DFT results

compound, symmetry, case, functional, remark, result
"(2×1) Si(100) with H on every dimer atom, one each", -, "etch step (*Ge)(*Si)(*SiH)SiF + HF(g) → (*Ge)(*SiH)SiF2 + *SiH (HF breaking the Si-Si back bond; Ge in place of one of the site's Si neighbours), periodic surface cell, 1.18 nm² in area", r2SCAN+rVV10, -, Si-F distance at the transition state (a bond that the reaction forms) 1.95 Å; Si-H distance at the transition state (a bond that the reaction forms) 1.91 Å; F-H distance at the transition state (a bond that the reaction breaks) 1.07 Å; Si-Si distance at the transition state (a bond that the reaction breaks) 2.74 Å; lower bound on the transition state's imaginary frequency 507 cm-1
monoclinic (P21/c) HfO2 with Mg on 3.12% of the cation sites and compensating vacancies on 1.56% of the O sites, -, "clamped to the polar phase's (001) plane at +3% biaxial strain, in its own lowest orientation, one quasi-random Hf31MgO63 cell", r2SCAN+rVV10, not checked against measurements, shortest edge of the pseudocubic cell 5.077 Å; middle edge of the pseudocubic cell 5.166 Å; longest edge of the pseudocubic cell 5.379 Å
CH2CHCHCH + O → CH2CHCCH + OH reaction with all species adsorbed on Ru(10-15), -, -, harmonic transition-state theory on r2SCAN+rVV10//rev-vdW-DF2, the same calculation in rev-vdW-DF2 missed its lab check on barriers, "log10 of the forward rate constant in s⁻¹ (200 °C, per site at unit coverages) -4.1; log10 of the forward rate constant in s⁻¹ (300 °C, per site at unit coverages) -1.1; log10 of the forward rate constant in s⁻¹ (400 °C, per site at unit coverages) 1.1; log10 of the backward rate constant in s⁻¹ (300 °C, per site at unit coverages) -1.4"
orthorhombic TiSi2, Fddd, "migration of the Co interstitial, lattice parameters a < b < c", RPBE on r2SCAN geometries, -, magnetic moment of Co (at the transition state) 0.38 μB
"surface-adsorbed cyclo-CH(SiI2)CHCHCHCH on Si-terminated, (10-11)-oriented hexagonal MoSi2", -, -, r2SCAN+rVV10//rev-vdW-DF2, "the same calculation in rev-vdW-DF2 missed its lab check; the surface itself rearranges; some starts fell apart, so it may be short-lived", "formation energy (against HI(g), SiH4(g), CH4(g) and H2(g)) 3.12 eV"
CH3CHCO adsorbed on the Co (0001) facet, -, -, rev-vdW-DF2, this method missed its lab check on binding energies, harmonic free energy of adsorption at 10 Pa (200 °C) -0.28 eV; harmonic free energy of adsorption at 10 Pa (300 °C) 0.00 eV; harmonic free energy of adsorption at 10 Pa (400 °C) 0.27 eV
CO adsorbed on the clean anatase TiO2(101) surface, -, "coverage 0.86 × 10¹⁴ cm⁻², molecular state", RPBE-D3//r2SCAN+rVV10, -, adsorption energy (negative if bound) -0.34 eV
cubic Pt, Fm-3m, "(110) surface, outermost Pt atom of a relaxed 1×1 slab, thickness 15.3 Å, interlayer spacing 1.39 Å at the cleavage plane", DFT (r2SCAN), "a lower, probably false magnetic state was set aside", outward displacement from the bulk site -0.14 Å; lateral displacement from the bulk site 0.00 Å; Bader charge -0.03 e; shortest Pt-Pt distance 2.677 Å
Si2N2O (amorphous), -, "one N2 molecule, at the minimum-energy site of one simulation cell, centre 2.62 Å from the closest atom of the guest-free glass, closest contact N···O = 2.55 Å", r2SCAN+rVV10, "not checked against measurements; a learned potential made the glass; for the intact gas, which may also react with the glass", "solution energy (from the free gas, negative if bound) 0.18 eV; zero-point correction to the solution energy 0.05 eV"
3C-SiC, -, "migration of the Co interstitial, path: the lowest for long-range travel, charge 0", hybrid DFT (HSE06), not checked against measurements, migration barrier 2.38 eV; migration volume (positive if pressure raises the barrier) 4.3 Å³; slope of the migration barrier with tensile biaxial strain in the (001) plane (minimum over orientations) -140 meV/%; slope of the migration barrier with tensile biaxial strain in the (001) plane (maximum over orientations) -56 meV/%; slope of the migration barrier with tensile strain under uniaxial stress along [110] (minimum over orientations) -108 meV/%; slope of the migration barrier with tensile strain under uniaxial stress along [110] (maximum over orientations) 22 meV/%
perovskite SrTiO3 with 2 Sn for Ti in 8 formula units, -, "one quasi-random cell, stress-free, space group Cmc21, pseudocubic axes a ≤ b ≤ c, single domain at 0 K and fixed strain", DFT (LDA), "the same calculation in r2SCAN+rVV10 missed its lab check; the cell is polar, so this may be a frozen ferroelectric's response; omits the quantum motion that keeps real SrTiO3 non-polar", permittivity between fields of ±1 MV/cm (along c) 111; polarization induced by 1 MV/cm (along c) 9.73 μC/cm²; energy density stored at 1 MV/cm (along c) 3.79 J/cm³
cubic RhAl, Pm-3m, "freestanding 0.63-nm-thick (110)-oriented thin film, [001] transport, 3 ML slab, 300 K", PBEsol + non-self-consistent spin-orbit coupling on rescaled r2SCAN geometries, not checked against measurements, ballistic conductance per width (Fermi level shifted by -0.2 eV) 6.03 G₀/nm; ballistic conductance per width (Fermi level shifted by -0.1 eV) 6.70 G₀/nm; ballistic conductance per width (Fermi level shifted by +0.1 eV) 6.96 G₀/nm; ballistic conductance per width (Fermi level shifted by +0.2 eV) 7.20 G₀/nm
Si3≡Si• dangling bond near the Al2O3/Si(001) interface, -, "0.5 Å into the Si from interface 2, the lower (001) face of Si against Al2O3, total charge +1, reaction: Si-H + H in a bond of the channel → bare Si + H2", DFT (r2SCAN), one path at one site in one model; the same calculation in HSE06 missed its lab check, forward barrier 0.83 eV; reverse barrier 0.52 eV; reaction energy (final less initial state) 0.31 eV
amorphous phase of In-Ga-Zn-O with 2:1:1 cation stoichiometry, -, "O atom (bonded to 1 In, 1 Ga and 1 Zn at 1.79 to 2.08 Å), defect-free, melt-quenched sample 5", DFT (r2SCAN), such values missed their lab check; a learned potential made the glass, quadrupole coupling C_Q of ¹⁷O 4.55 MHz; field-gradient asymmetry η 0.48
MoOF4 + AlCl3 → MoOClF3 + AlCl2F (gas-phase ligand exchange), -, -, collision theory for hard spheres 5 Å across, "not checked against measurements; no saddle was found, and the real rate may be far lower; one step's saddle wasn't found in DFT", "log10 of an upper bound on the rate constant in cm³ molecule⁻¹ s⁻¹ (100 °C, high-pressure limit) -9.6; log10 of an upper bound on the rate constant in cm³ molecule⁻¹ s⁻¹ (200 °C, high-pressure limit) -9.6; log10 of an upper bound on the rate constant in cm³ molecule⁻¹ s⁻¹ (300 °C, high-pressure limit) -9.5; log10 of an upper bound on the rate constant in cm³ molecule⁻¹ s⁻¹ (400 °C, high-pressure limit) -9.5"
an isolated pair of neutral Cu and Kr atoms, -, "lowest electronic state found, relative to the separate atoms", scalar-relativistic LDA, not checked against measurements, interaction energy (2 Å apart) 0.537 eV; interaction energy (2.2 Å apart) -0.013 eV; interaction energy (2.4 Å apart) -0.171 eV; interaction energy (2.6 Å apart) -0.194 eV
"adsorption structure of H2O on unterminated cubic TaN(100), distorted", -, "coverage 0.65 × 10¹⁴ cm⁻², molecular state", r2SCAN+rVV10, "this method missed its lab check; the thin slab distorts; the surface is metastable, as it has a lower form; at best metastable, as a reacted form is lower in r2SCAN+rVV10", adsorption energy (negative if bound) -1.07 eV
gaseous SnMeBr2, -, name: dibromo(methyl)tin, ωB97M-V without VV10//ωB97X-D3(BJ), not checked against measurements, mean static electronic polarizability 15.3 Å³
gas-phase reaction AlCl(NH2)2 → Al(NH2)2 + Cl, -, -, PBE0-D3(BJ), not checked against measurements, bond dissociation enthalpy at 298 K 497.8 kJ/mol; reaction entropy at 298 K and 1 bar 136 J/(mol K)
gas-phase DI channel e⁻ + LaCl3(AsH3) → 2e⁻ + LaCl2(AsH3)⁺ + Cl, -, -, CCSD(T)//ωB97X-D3(BJ), not checked against measurements, thermochemical threshold energy at 0 K 10.78 eV
CoSi(100) slab with one In atom substituted at the Co site 4.3 Å below its Co/Si-terminated surface, -, -, rev-vdW-DF2, -, height of In above the clean surface's top atoms -4.28 Å; displacement of In from the lattice site 0.07 Å; distance from In to the nearest Si 2.56 Å; distance from In to the nearest Co 2.62 Å; Bader charge of In 0.36 e; largest displacement of a host atom 0.35 Å
uncovered (111) face of copper, -, "surface Cu atom (bonded to 9 Cu, and to C of the adsorbate; level with the adsorbate-free surface's top heavy atom) beside the adsorbed product of the step aniline → NHPh* + H* (aniline dissociates at a bond to H), adsorption density 1.14 nm⁻²", r2SCAN on r2SCAN+rVV10 geometries, the product may have lower forms, "Bader charge of Cu (ground state) 0.10 e; Bader charge of Cu (with the core hole, counting its charge) 0.59 e"
amorphous InGaZnO4 with a low mass density of 5.53 g cm⁻³, -, "In atom (neighbours O at 2.06, 2.15, 2.20, 2.22, 2.23 and 2.23 Å; nearest metal Zn at 3.07 Å; 5.24 Å from the defect) at an O vacancy holding one H (charge 0; as H on metal; the missing O was bonded to 2 In and 1 Zn; nearest metals Zn at 1.9 Å, In at 2.2 Å, In at 2.2 Å, In at 3.2 Å and Zn at 3.2 Å)", LAK on r2SCAN geometries, not checked against measurements; a learned potential made the glass; it may ionize in a larger cell; the isotropic part lacks core polarization; this form is never the stable one in HSE06, isotropic ¹¹⁵In hyperfine coupling 37.3 MHz; principal ¹¹⁵In hyperfine value (smallest in size) 36.4 MHz; principal ¹¹⁵In hyperfine value (middle in size) 36.8 MHz; principal ¹¹⁵In hyperfine value (largest in size) 38.7 MHz
the reaction Ni(tmeda)Cl2* → Ni(CH3N(CH2)CH2CH2N(CH3)CH3)Cl2* + H* on Ni/Si-terminated NiSi(111) precovered with 2.6 Si per nm², -, "1.54 nm² cell, tmeda: tetramethylethylenediamine", optB88-vdW//rev-vdW-DF2, the same calculation in rev-vdW-DF2 missed its lab check on clean surfaces' barriers; an adsorbed state may be short-lived, activation barrier from the adsorbed reactant 2.02 eV
uncovered (111) face of iridium, -, "surface Ir atom (bonded to 9 Ir, and to P of the adsorbate; 0.1 Å above the adsorbate-free surface's top heavy atom) beside reacted PH3 (split into PH2 (on Ir) and H (on Ir)), adsorption density 0.98 nm⁻²", r2SCAN on r2SCAN+rVV10 geometries, other products may be lower, "Bader charge of Ir (ground state) -0.14 e; Bader charge of Ir (with the core hole, counting its charge) -0.29 e"
H diffusion along the Σ11 (113)[1-10] symmetric tilt grain boundary in fcc Al, -, -, DFT-PBEsol, the same calculation in r2SCAN missed its lab check, migration barrier of the interstitial H (along [1-10]) 0.08 eV; migration barrier of the interstitial H (along [33-2]) 0.22 eV
[Ru(NH3)3(H2O)3]³⁺(aq) + NH3(aq) ⇌ [Ru(NH3)4(H2O)2]³⁺(aq) + H2O, -, -, ωB97M-V/SMD//B3LYP-D4 with 12 explicit outer waters, this method missed its lab check; the method's mean absolute error on like measurements is 1.8 log units, log10 of the binding constant at 25 °C 7.3; standard Gibbs energy of reaction at 25 °C -41.8 kJ/mol
"hydroxylated α-cristobalite SiO2(101) (4.9 OH/nm², single silanols)", -, "etch step (*O)3SiF + HF(g) + MeOH(g) → (*O)2SiF2 + *OH + CH3OH(g) (HF breaking the Si-O back bond, with MeOH as the proton's relay), simulation box with 1.63 nm² in-plane area", HSE06-D3(BJ)//r2SCAN+rVV10 with a CCSD(T) cluster correction, not checked against measurements, "co-adsorption energy of both molecules before reaction (negative if bound) -1.33 eV; reaction energy (from the separated reactants to the separated products) 0.25 eV; reaction energy (from the separated reactants to the adsorbed products, before desorption) -0.34 eV"
an isolated pair of neutral Be and Ta atoms, -, "lowest electronic state found, classical scattering by the repulsive part of the potential, by centre-of-mass energy", scalar-relativistic LDA, not checked against measurements, momentum-transfer cross section (at 100 eV) 2.31 Å²; momentum-transfer cross section (at 300 eV) 1.31 Å²; momentum-transfer cross section (at 1000 eV) 0.614 Å²; momentum-transfer cross section (at 3000 eV) 0.271 Å²
RhCl(PF3) adsorbed on the Rh (111) facet, -, -, rev-vdW-DF2, -, shortest bond from adsorbate Rh to surface Rh 2.47 Å; shortest bond from adsorbate Cl to surface Rh 2.42 Å; shortest bond from adsorbate P to surface Rh 2.22 Å; Rh-Cl bond length within the adsorbate 2.32 Å; Rh-P bond length within the adsorbate 2.38 Å; longest F-P bond length within the adsorbate 1.62 Å
ZrCl4 + SiH2Cl2 → ZrHCl3 + SiHCl3 (gas-phase ligand exchange), -, -, transition-state theory with Eckart tunneling on PBE0-D3(BJ)//ωB97X-D3(BJ), not checked against measurements; a lower saddle may exist, "log10 of the rate constant in cm³ molecule⁻¹ s⁻¹ (100 °C, high-pressure limit) -27.8; log10 of the rate constant in cm³ molecule⁻¹ s⁻¹ (200 °C, high-pressure limit) -25.1; log10 of the rate constant in cm³ molecule⁻¹ s⁻¹ (300 °C, high-pressure limit) -23.3; log10 of the rate constant in cm³ molecule⁻¹ s⁻¹ (400 °C, high-pressure limit) -21.9"
AbA-BcB-AbA-BcB-stacked 4-layer MoS2, -, "stacking order: bottom → top, anions: uppercase, doping: symmetric dual gate, carrier temperature: 300 K, geometry: fixed", rev-vdW-DF2 with spin-orbit coupling, not checked against measurements, share of the carriers on layer 3 from the bottom with 1×10¹³ electrons per cm² 0.37; share of the carriers on layer 4 from the bottom with 1×10¹³ electrons per cm² 0.15; share of the carriers on layer 1 from the bottom with 3×10¹³ electrons per cm² 0.27; share of the carriers on layer 2 from the bottom with 3×10¹³ electrons per cm² 0.23; share of the carriers on layer 3 from the bottom with 3×10¹³ electrons per cm² 0.31; share of the carriers on layer 4 from the bottom with 3×10¹³ electrons per cm² 0.20